Ni2PdSn (P4/mmm) by r2SCAN => formation enthalpy -0.21 eV/atom
CaMgAgGa (#216) by r2SCAN => formation enthalpy -0.29 eV/atom
Sr3GeO (#74) by LDA => formation enthalpy -1.62 eV/atom
Lu2ZnTiO6 (#148) by HSE06 => formation enthalpy -3.03 eV/atom